DFT results

Q: What does r2SCAN meta-GGA give for tetragonal NaBeN in P4/nmm, #129?
A: The G-modulus is 52 GPa and the elastic modulus is 117 GPa.